crystal; system; functional; remark; e31 [C m⁻²]; e32 [C m⁻²]; e15 [C m⁻²]; e24 [C m⁻²]
polar orthorhombic (Pca21) HfO2 with La on 6.25% of the cation sites and V on 6.25% of the cation sites; stress-free, one quasi-random Hf28La2V2O64 cell, single domain, axis 1 the long one and 3 along the polarization as counted from fluorite; PBEsol; not checked against measurements; -1.70; -1.37; 0.25; 0.86
polar o-Hf0.5Zr0.5O2 with 18.8% of the cations replaced by Ho and 4.69% of the O sites left vacant as compensation; zero stress, single Hf13Zr13Ho6O61 SQS, single domain, axis 1 ∥ long axis, axis 3 ∥ P (fluorite reference); r²SCAN; "not checked against measurements; the polar phase is strongly distorted; a more distorted form of the stress-free polar phase is lower"; 0.09; -0.43; 0.10; 0.42